{"compound": "amorphous In-Ga-Zn-O (In:Ga:Zn = 3:2:1)", "system": "O atom (bonded to 2 In and 2 Ga; 3.92 Å from the defect) at an O vacancy holding one H (charge +1; as H on metal; the missing O was bonded to 2 In and 2 Ga; nearest metals Ga at 1.8 Å, Ga at 2.1 Å, In at 2.5 Å, In at 2.6 Å and In at 3.6 Å)", "method": "HSE06 on r2SCAN geometries", "remark": "such values missed their lab check; a learned potential made the glass", "¹⁷O quadrupole coupling C_Q (eQV_zz/h) [MHz]": -3.13}